formula & symmetry & case & method & remark & result \\
\hline
reaction Al(CH3)2(Cp)* → Al(CH$_3$)$_2$* + (Cp)* on Al/Ru-terminated RuAl(110) & - & - & RPBE//rev-vdW-DF2 & this method puts whole depositions too far uphill; an adsorbate's ring lies on the surface, and has nearly left its metal & ΔE of reaction with adsorbates at infinite separation -0.52 eV \\
PtAl$_2$ & #225 & $\mathrm{Fe_{Al}}$ center & DFT (r2SCAN) & not checked against measurements & heat of solution of iron (references: bulk Fe and bulk Al) 1.68 eV \\
ordered Mg$_{0.25}$Zn$_{0.75}$Se & #215 & $\mathrm{P_{Mg}}$ center, alloy with ordered site occupancies & DFT (r2SCAN) & - & unpaired electron number in the q = +3 state 0.0; unpaired electron number in the q = +2 state 1; unpaired electron number in the q = +1 state 0.0; unpaired electron number in the q = 0 state 1; unpaired electron number in the q = -1 state 0.0; P site-projected magnetic moment inside the PAW augmentation sphere, defect charge +2 0.12 Bohr magnetons \\
amorphous indium gallium zinc oxide with an atomic ratio of In:Ga:Zn = 2:3:1 & - & O atom (bonded to 1 In, 1 Ga and 1 Zn; 3.78 Å from the defect) at an O vacancy holding two H (charge 0; as two H on metals; the missing O was bonded to 2 In and 2 Ga; nearest metals Ga at 2.2 Å, In at 2.3 Å, In at 2.4 Å, Ga at 2.5 Å and In at 3.4 Å) & HSE06 on r²SCAN geometries & such values missed their lab check; a learned potential made the glass & C_Q(¹⁷O) 5.26 MHz \\